Computed values

H-adsorbed Mo(100) (θ = 20.2 H/nm², initially adsorbate-free surface), removal of one surface atom as Mo(g), 0.79 nm² cell by RPBE//r2SCAN+rVV10 (remark: not checked against measurements; an upper bound; r2SCAN+rVV10's magnetism here may be an artefact) => removal energy (at the easiest site found, with any ligands taken from the surface) 6.43 eV
tantalum phosphide (I4₁md, #109), unsupported (001) film with a thickness of 0.57 nm, made, 4 atomic layers, unlike faces with the top one Ta-terminated, with 9 Cl atoms/nm² adsorbed in an ordered layer on the top face by PBEsol on rescaled r2SCAN geometries (remark: not checked against measurements) => adsorption energy per Cl atom (against ½ Cl2, negative if bound, without zero-point energy) -3.55 eV
one additional Cl atom incorporated in an amorphous Ti₄₂Si₈N₅₀ matrix, mean over cells, most stable site half filled in equilibrium with ideal Cl2 gas by PBEsol on rescaled r2SCAN geometries (remark: not checked against measurements; a most stable site has a host atom moved to another place, and a lower one may have been missed; the glass itself settled at a site, which makes this unsure; a site's energy may be too low, if the glass itself settled; a learned potential made the glass) => log10 of the gas pressure in bar (25 °C) -62.3, log10 of the gas pressure in bar (100 °C) -47.9, log10 of the gas pressure in bar (400 °C) -22.6
clean β-Ga₂O₃(010) slab, surface O atom (bonded to 2 Ga, and to Ga of the adsorbate; 0.1 Å below the adsorbate-free surface's top heavy atom) beside reacted GaEt3 (split into C4H10Ga (on O) and C2H5 (on Ga)), coverage 0.73 per nm² by HSE06 ΔSCF on r2SCAN+rVV10 geometries (remark: its lab check passed, but had no case like this; the surface is metastable, as it has a lower form; other products may be lower) => core-level O 1s binding energy (from the vacuum level of the adsorbate-free surface, calibrated to one measured line) 536.29 eV, core-level O 1s binding-energy shift (relative to the substrate's own line) 0.00 eV
SrZrO₃ in the perovskite structure with 1 La and 1 N substituting for Sr and O, respectively, per 8 f.u., lowest arrangement found, stress-free, space group Pm, pseudocubic axes a ≤ b ≤ c by r2SCAN+rVV10 (remark: this method missed its lab check; the cell is polar, so this may be a frozen ferroelectric's response) => soft-mode frequency along a 150 cm-1, soft-mode frequency along b 154 cm-1, soft-mode frequency along c 117 cm-1, soft-mode share of the ionic permittivity along a 0.14, soft-mode share of the ionic permittivity along b 0.13, soft-mode share of the ionic permittivity along c 0.23
CH₃CH₂C/Ti₅Si₃(0001) with mixed Si/Ti termination by rev-vdW-DF2 (remark: the program warned about an electronic state) => shortest bond from adsorbate C to surface Ti 1.98 Å, shortest bond from adsorbate C to surface Si 2.16 Å, shortest bond from adsorbate H to surface Ti 2.08 Å, longest C-C bond length within the adsorbate 1.53 Å, longest C-H bond length within the adsorbate 1.16 Å
MgZnO2 (Pmc21), interstitial Ta, an ordered alloy by r²SCAN (remark: the spin is unsure; a lower state may be missing) => unpaired electrons (charge +5) 0.0, unpaired electrons (charge +4) 1, unpaired electrons (charge +3) 0.0, unpaired electrons (charge +1) 0.0
a 2-atom Pd cluster on bare cubic TaN(100), distorted, lowest form found, unreacted with the surface by RPBE (remark: the same calculation in r2SCAN+rVV10 missed its lab check; this method wrongly makes the bulk metal magnetic; a soft, vacancy-free slab, unlike the real crystal) => energy per atom relative to the bulk metal 0.50 eV
cubic diamond (carbon), complex formed by a H interstitial and a vacancy, net spin 2 μB at charge -1 and 1 μB at charge -2 by HISS => mass-weighted displacement ΔQ between the charge states (-1/-2) 0.38 amu^½ Å, largest displacement of an atom between the charge states (-1/-2) 0.07 Å
amorphous In-Zn oxide (In:Zn = 1:2), O atom (of those within 4 Å) whose 1s level changes most at an O vacancy (charge +2) by LAK with a full core hole on r2SCAN geometries (remark: such values missed their lab check; a learned potential made the glass; some sites aren't minima in HSE06; some sites include a lasting rearrangement of the glass) => onset of the O K-edge absorption (where the cross-section reaches 0.25 Mb, with 1 eV broadening, calibrated to ZnO's measured peak, mean over the 10 sites where it's bonded to 1 In and 3 Zn) 531.54 eV, onset of the O K-edge absorption (where the cross-section reaches 0.25 Mb, with 1 eV broadening, calibrated to ZnO's measured peak, mean over the 5 sites where it's bonded to 4 Zn) 531.60 eV, centroid of the O K-edge absorption (over 528 to 548 eV, with 1 eV broadening, calibrated to ZnO's measured peak, mean over 31 sites) 538.32 eV, centroid of the O K-edge absorption (over 528 to 548 eV, with 1 eV broadening, calibrated to ZnO's measured peak, lowest of 31 sites) 537.62 eV, centroid of the O K-edge absorption (over 528 to 548 eV, with 1 eV broadening, calibrated to ZnO's measured peak, highest of 31 sites) 538.83 eV, scatter (1σ) of the centroid of the O K-edge absorption (over 31 sites) 0.23 eV
ALD surface step Rh(CH₂CHCH₂)₃* + O* → Rh(CH₂CHCH₂)₂* + CH₂CHCH₂O* on Rh(111) with 10.2 nm⁻² of preadsorbed O, 1.57 nm² cell by harmonic transition-state theory on optB88-vdW//rev-vdW-DF2 (remark: the same calculation in rev-vdW-DF2 missed its lab check on clean surfaces' barriers; an adsorbed state may be short-lived; only an estimate, as no saddle converged; may be too fast, as any rise to the separated fragments isn't counted) => log10 of the forward rate constant in s⁻¹ (200 °C, per site at unit coverages) 2.2, log10 of the forward rate constant in s⁻¹ (300 °C, per site at unit coverages) 4.2, log10 of the forward rate constant in s⁻¹ (400 °C, per site at unit coverages) 5.6
gas-phase ligand exchange Ti(N(CH3)2)3Cp + AlH3 → TiH(N(CH3)2)3 + AlH2Cp by PBE0-D3(BJ)//ωB97X-D3(BJ) (remark: not checked against measurements) => transition-state enthalpy at 298 K (relative to the separated reactants, singlet path, step 1 of 2) -1.5 kJ/mol
amorphous indium zinc oxide with an atomic In:Zn ratio of 1:5, Zn atom (bonded to 4 O; 3.67 Å from the defect) at an O vacancy (charge +2; the missing O was bonded to 4 Zn; nearest metals Zn at 1.9 Å, Zn at 2.2 Å, Zn at 2.5 Å, Zn at 2.5 Å and Zn at 3.3 Å) by LAK on r2SCAN geometries (remark: such values missed their lab check; a learned potential made the glass; the sign means little, as η is near 1) => quadrupole coupling C_Q of ⁶⁷Zn 17.8 MHz
the gas-phase ligand exchange Sb(N(CH3)2)3 + BH3 → SbH(N(CH3)2)2 + BH2N(CH3)2 by PW6B95-D3(BJ)//ωB97X-D3(BJ) (remark: not checked against measurements) => reaction enthalpy at 298 K -156.7 kJ/mol
OH(ad) → H(ad) + O(ad) on the Si-terminated tetragonal WSi₂(112) slab pre-dosed with 14.5 O per nm², 1.24 nm² cell by harmonic transition-state theory on rev-vdW-DF2 (remark: this method missed its lab check on clean surfaces' barriers; the surface itself rearranges; the layer rearranges into a higher form than its reference, and a lower one may exist; the layer has a lower arrangement that the search missed; the layer rearranges into a lower form than its reference; may include a further rebuilding of the surface) => log10 of the forward rate constant in s⁻¹ (200 °C) -7.3, log10 of the forward rate constant in s⁻¹ (300 °C) -3.8, log10 of the forward rate constant in s⁻¹ (400 °C) -1.4
Hf-doped 2H-MoSe₂ (P63/mmc) with 4.17% of Mo sites substituted (6.7×10²⁰ cm⁻³), bulk layered crystal, periodic array of neutral dopants, at the undoped r2SCAN+rVV10 lattice, no spin-orbit coupling by r2SCAN on r2SCAN+rVV10 geometries (remark: not checked against measurements) => energy of the conduction valley at 0.25 of the way from K to H relative to the band edge (undoped host) 0.179 eV, change on doping in the energy of the conduction valley at 0.25 of the way from K to H relative to the band edge 0.006 eV, depth of the valence valley at K below the valence band edge (undoped host) 0.323 eV, change on doping in the depth of the valence valley at K below the valence band edge -0.091 eV
Zr diffusion in bulk Cu by RPBE (remark: the same calculation in r2SCAN missed its lab check) => migration barrier of the pair of substitutional Zr and a vacancy on Cu sites 0.58 eV
SiOCN glass (H atomic fraction 11%, model stoichiometry Si₄₀O₄₀N₁₈C₁₀H₁₄), reaction Si-N + HBr → Si-Br + H-N of one molecule with one Si-N bond, at one 1.78 Å bond picked as typical, with the attacked Si bonded to 1 O, 2 N and 1 C, and the leaving N to 3 Si at angles of 109° and 126° to the bond by PBE0-D3(BJ) on r2SCAN+rVV10 geometries (remark: the glass is a bond-switching model) => calculated gap of the cell at Γ (before the molecule comes) 6.04 eV, calculated gap of the cell at Γ (with the molecule beside it, before it reacts) 6.04 eV
bare monoclinic ZrO2(-111), ordered monolayer of the carboxylic acid C12H24O3 (R-COOH → RCOO* + H*, R = 11-hydroxyundecyl, H* on a surface anion) by BEEF-vdW on rev-vdW-DF2 geometries (remark: this kind of calculation missed its lab check) => packing density with the lowest energy per molecule (out of 2.25 and 4.51) 2.25 molecules/nm²
anatase titanium dioxide, Zn incorporated on the Ti sublattice, net spin 1 μB at charge +1 and 0 μB at charge 0 by HISS (remark: the same atoms are lower as another defect; this method missed its lab check) => transition level above valence band (+1/0) 1.50 eV, transition level below conduction band (+1/0) 2.96 eV
amorphous indium zinc oxide with an atomic In:Zn ratio of 1:1, In atom (bonded to 5 O at 2.08 to 2.23 Å), defect-free, quenched sample 5 by LAK on r2SCAN geometries (remark: such values missed their lab check, which had only other elements; a learned potential made the glass; the sign means little, as η is near 1) => quadrupole coupling C_Q of ¹¹⁵In 92 MHz
O vacancy near the SiO₂/Si₀.₇₅Ge₀.₂₅(110) interface, Si₀.₇₅Ge₀.₂₅ coherently strained to Si, 3.4 Å into the amorphous SiO2 from interface 2, at a site bonded to 2 Si by TASK (remark: one site in one model; one charge is only metastable; the carrier is trapped on other atoms nearby; its rebonding leaves an atom further out short of a bond; the same calculation in HSE06 missed its lab check) => transition level above valence band of Si0.75Ge0.25 (+2/+1) -0.13 eV, transition level above valence band of Si0.75Ge0.25 (+1/0) -1.65 eV
In-Ga-Zn oxide (amorphous, 5:1:3 metal atomic ratio), Zn atom (bonded to 4 O; 3.36 Å from the defect) at interstitial H (charge -1; as H on metal; nearest metals In at 1.8 Å, In at 2.0 Å, Zn at 2.5 Å, Zn at 2.7 Å and In at 2.9 Å) by r²SCAN (remark: such values missed their lab check; a learned potential made the glass; usually not the lowest form at this charge) => quadrupole coupling C_Q of ⁶⁷Zn -21.5 MHz, field-gradient asymmetry η 0.45
SiHI2 adsorbed on Si-terminated TaSi2(10-12) precovered with 7.9 CH3 per nm², 1.53 nm² cell by optB88-vdW//rev-vdW-DF2 (remark: the same calculation in rev-vdW-DF2 missed its lab check on clean surfaces; the surface itself rearranges; the layer has a lower arrangement that the search missed) => formation energy (against HI(g), SiH4(g) and H2(g)) -2.12 eV